First-principles data

## V6Cr7LaO18 [#146]
HSE06 results
largest atom-resolved magnetic moment: 2.38 Bohr magnetons
magnetization: 0.11 T

## PdCuO2 [#47]
r2SCAN results
largest atom-resolved magnetic moment: 0.51 Bohr magnetons
magnetization: 0.00 T
absolute spin polarisation at the Fermi level: 0.00 %
energy by which FM order is favored over the best competing order: -31.6 meV per magnetic atom